[HSE06-D3(BJ)//r²SCAN+rVV10] Si0.5Ge0.5(100)-(2×1), with one F on each dimer atom, etch step F2(g) → F (on a further Ge) + F (on a further Si), with the surface's Ge-Si parted (the first reaction of F2 near the Si-Ge back bond of (*Ge)SiF3; once the site has reacted with 2 F2), near the site: one Ge atom starts bonded to Si at 2.36, Ge at 2.43, Ge at 2.44, Ge at 2.45 Å, 1.22 nm² cell (remark: r2SCAN+rVV10 missed its lab check on barriers; another bond may react more easily; one random arrangement of the alloy; the saddle may be that of another motion): intrinsic barrier from the adsorbed state = 0.11 eV, energy of the transition state relative to the isolated reactants = 0.06 eV, reverse barrier = 7.42 eV, overall energy barrier (largest energy rise from any state to any later state) = 0.11 eV
[RPBE//r²SCAN+rVV10] H-covered Ge(110) with one adatom bound to each topmost Ge, etch step (*Ge)(*GeH)Ge(OH)2 + H2O(g) + H2O(g) → (*Ge)Ge(OH)3 + *GeH2 + H2O(g) (H2O breaking the Ge-Ge chain bond, with a second H2O as the proton's relay; once the site has reacted with 1 H2O), 1.36 nm² surface cell (remark: r2SCAN+rVV10 missed its lab check on barriers; a higher saddle may lie on the way; the saddle covers only a later part of the step): ΔE‡ relative to the adsorbed reactants = 2.14 eV, E(TS) − E(separated reactants) = 1.77 eV
[HSE06-D3(BJ)//r²SCAN+rVV10 with a CCSD(T) cluster correction] a-SiO2 at a surface coverage of 4.1 OH/nm², reaction O-H* + O-PO(OMe)2* → (O)2PO(OMe)* + MeOH (later ligand exchange; following O-H* + PO(OMe)3 → O-PO(OMe)2* + MeOH; the grafted P is bonded to one O of the surface), 1.45 nm² supercell (remark: r2SCAN+rVV10 missed its lab check on barriers; one patch of a glass that a learned potential made): Ea = 2.60 eV, reverse barrier height measured from the adsorbed product state = 2.13 eV
[r²SCAN+rVV10] Si(100)-(2×1), with one Br on each dimer atom, etch step (*Si)2SiBr2 + Cl(g) → (*Si)SiBr2Cl + *Si• (Cl• breaking the Si-Si back bond; once the site has reacted with 1 Br2), 1.18 nm² cell (remark: this method missed its lab check on barriers; includes the strain of a crowded layer; its electronic state is in doubt; one ligand starts as a bridge to another atom; other bonds change too; semilocal DFT tends to lower or remove radicals' barriers): intrinsic barrier from the adsorbed state = 0.34 eV, reverse barrier = 1.94 eV
[r²SCAN+rVV10] clean (1-102) face of α-phase Al2O3, etch step CF3I(g) → CF3 (on 1 Al and 1 O) + I (on 2 Al) (CF3I breaking its C-I bond), 1.22 nm² surface cell (remark: not checked against measurements): ΔE‡ relative to the adsorbed reactants = 1.73 eV, E(TS) − E(separated reactants) = 0.96 eV, reverse barrier = 2.99 eV, overall activation energy (maximum energy increase from any state to any subsequent state) = 1.73 eV
[rev-vdW-DF2//r²SCAN+rVV10] AlN (10-10) surface, otherwise clean, reaction H2(g) + Cl* → H* + HCl(g) (exchange with a surface group; the molecule's H atom bonds to the surface group's Cl atom, and the rest of the molecule stays on the surface) at a surface Al atom, neighbouring N atom carrying H, lateral cell area 1.23 nm² (remark: not checked against measurements; no saddle was found): forward reaction barrier from the adsorbed state = 2.55 eV
[RPBE//r²SCAN+rVV10] β-Si3N4(0001) terminated with 6.0 NH2 and 6.0 NH groups per nm², reaction N-Si(SiCl3)Cl2* + N2H4 → N-Si(SiCl3)Cl(NHNH2)* + HCl (co-reactant's ligand exchange; following N-H* + Si2Cl6 → N-Si(SiCl3)Cl2* + HCl; the grafted Si is bonded to one NH of the surface; SiCl3 = trichlorosilyl), 1.50 nm² surface cell (remark: r2SCAN+rVV10 missed its lab check on barriers; a higher saddle may lie on the way): forward reaction barrier from the adsorbed state = 0.63 eV, apparent activation energy (TS relative to the separated reactants) = 0.69 eV, reverse reaction barrier relative to the adsorbed product state = 0.64 eV, overall activation energy, largest rise from any state to a later one, with desorption included = 0.69 eV
[ωB97M-V//r²SCAN+rVV10] unpassivated clean GaSb(110) surface, reaction Ga(C2H5)3(g) → Ga(C2H5)2* + C2H5* (dissociative adsorption; Ga(C2H5)2 goes to the Sb atom and C2H5 to the Ga atom) at two bonded surface atoms (bare Ga and bare Sb), 1.58 nm² surface cell (remark: r2SCAN+rVV10 missed its lab check on barriers): forward reaction barrier from the adsorbed state = 0.32 eV, apparent activation energy (TS relative to the separated reactants) = -0.89 eV, reverse barrier = 0.69 eV, overall activation energy, largest rise from any state to a later one = 0.32 eV